Calculations on ordered In0.2Al0.8P0.8Sb0.2 in R3m, rhombohedral (-1.5% uniaxial deformation along [11-20]) with LDA yield a ΔE vs. the undeformed cell of 1.781 meV atom⁻¹ and a uniaxial stress σ (positive in tension) of -1.703 GPa.
With r²SCAN+rVV10, we obtain for orthorhombic NiGe in Pnma (+3% uniaxial strain along [010], other dimensions held) (remark: doubtful) a ΔE vs. the undeformed cell of 7.394 meV atom⁻¹.
Calculations on ordered In0.5Al0.5Cl3 in C2, monoclinic (under biaxial strain of +1% in the (001) plane, other dimensions fixed) with r²SCAN+D3(BJ) yield a ΔE vs. the undeformed cell of 1.198 meV atom⁻¹ and a mean biaxial stress (tension positive) of 0.772 GPa.
With optPBE-vdW, we obtain for Ba4Ge3O10 in I4/mmm, tetragonal (-0.75% uniaxial deformation along [110]) a ΔE vs. the undeformed cell of 0.623 meV atom⁻¹ and a uniaxial stress σ (positive in tension) of -1.724 GPa.
With r2SCAN, we obtain for ordered In0.25Al0.75P0.5As0.5 in R3m, rhombohedral (under biaxial strain of -1% in the (0001) plane) a ΔE vs. the undeformed cell of 2.486 meV atom⁻¹ and a mean biaxial stress (tension positive) of -1.759 GPa.
Calculations on ordered YSc0.5In0.5N2 in P4mm, tetragonal (under biaxial strain of -2% in the (001) plane) with SCAN yield a ΔE vs. the undeformed cell of 13.82 meV atom⁻¹ and a mean biaxial stress (tension positive) of -6.881 GPa.
Calculations on ordered Ga0.5Al1.5PBi in R3m, rhombohedral (under biaxial strain of +1.5% in the (0001) plane) with LDA yield a ΔE vs. the undeformed cell of 4.615 meV atom⁻¹ and a mean biaxial stress (tension positive) of 1.911 GPa.
Calculations on Ga3AlN4 in R3m (-0.8% uniaxial strain along [11-20]) with r²SCAN+rVV10 yield a ΔE vs. the undeformed cell of 0.688 meV atom⁻¹ and a uniaxial stress σ (positive in tension) of -2.497 GPa.